Calculated properties

compound & symmetry & case & theory & result \\
\hline
YOI & R-3m & -2.4% biaxial strain in the (0001) plane & HSE06+D3(BJ) & calculated smallest valence-to-conduction band gap at the same k-point 3.174 eV \\
MnNbO$_3$ & R-3c & - & PET-OMat-S (machine-learned potential) & lowest zone-center optical phonon frequency (negative if imaginary) -97.31 1/cm \\